Formula, Space group, System, Method, Remark, Result
tetragonal W2B (ditungsten boride), #140, (211) facet, RPBE, -, work function 4.64 eV
rhombohedral Pd6Te, #166, -, r2SCAN+rVV10, -, density 11.60 g/cm³; energy above competing phases 40 meV/atom; cohesive energy 4.32 eV/atom; states at Fermi level 0.66 per eV per atom
KRh2B2, I4/mmm, -, DFT-r2SCAN, -, magnetic moment 0.00 μB per atom
YNiO3, Pnma, -, DFT-r2SCAN, -, density 6.18 g/cm³; energy above competing phases -52 meV/atom
rhombohedral Mg7Fe(O2)8, #148, -, DFT-HSE06, -, computed band gap 3.31 eV
Ruddlesden–Popper NaNdTiO4, #113, -, DFT-r2SCAN, -, bulk modulus 117 GPa
wolframite-type manganese molybdate, -, "neutral vacant molybdenum site (VMo), μ_Mo at the Mo-rich limit", DFT-r2SCAN, -, formation energy 8.27 eV
triclinic AgZr7O16, #1, -, DFT-r2SCAN, the magnetic order is undecided, largest atomic moment 0.42 μB; magnetisation 0.04 T; lead of parallel spins over the best other order -1 meV per magnetic atom
orthorhombic BaZn2Si2O7, #63, (110) facet, DFT-r2SCAN, about 1.4 eV less on a face of like energy, semilocal electron affinity 3.09 eV; semilocal ionisation energy 7.11 eV
orthorhombic AlSiP3, #62, -, DD-r2SCANH, -, computed band gap 0.88 eV
Ni3(AsO4)2, P21/c, neutral O vacancy, r2SCAN+U, -, change of the net moment by a vacancy 0.00 μB
rhombohedral ordered MgSe0.8S0.2, #166, -, DFT-HSE06, -, computed least direct gap 3.54 eV
triclinic Mg2V2O7 (magnesium pyrovanadate), #2, -, a fit to the RPA's screening (on r2SCAN's bands), -, inverse range of the screening 1.38 Å⁻¹
SrHg2O2Cl2, P21/c, -, DFT-r2SCAN, -, formation energy -1.49 eV per atom
corundum-type gallium oxide, -, (0001) facet, the study of adsorption in HSE06+D4 (starting from r2SCAN's structures), -, adsorption energy of F by HSE06+D4 1.635 eV
rhombohedral Ba24Bi15O60(NO4), #160, -, DFT-r2SCAN, -, density 6.54 g/cm³; energy above competing phases 111 meV/atom; cohesive energy 4.48 eV/atom
tetragonal Cd2OS, #122, -, DFT-r2SCAN, -, electronic permittivity by r2SCAN 6.06
double perovskite Ca2MgTeO6, -, (001) facet, r2SCAN+rVV10, -, surface energy 1.67 J/m²
orthorhombic TaPd6Cu5, #65, -, DFT-r2SCAN, -, density 11.47 g/cm³; energy above competing phases 4 meV/atom; cohesive energy 4.58 eV/atom; states at Fermi level 0.29 per eV per atom
tetragonal ZrNi2Al5, #139, "(114) facet, spin-restricted", DFT-r2SCAN, -, surface energy 1.76 J/m²
trigonal Li3GdAs2, #164, (0001) facet, DFT-r2SCAN, -, surface energy 0.59 J/m²
hexagonal zirconium ruthenium phosphide, -, -, DFT-r2SCAN, -, formation energy -1.20 eV per atom
rhombohedral Nd2Zn15Ge2, #166, -, DFT-PBEsol, 4f levels left out, computed band gap 0.00 eV
Lu3Sb5O12, I-43m, -, DFT-r2SCAN, -, density 7.25 g/cm³; energy above competing phases -39 meV/atom; cohesive energy 5.37 eV/atom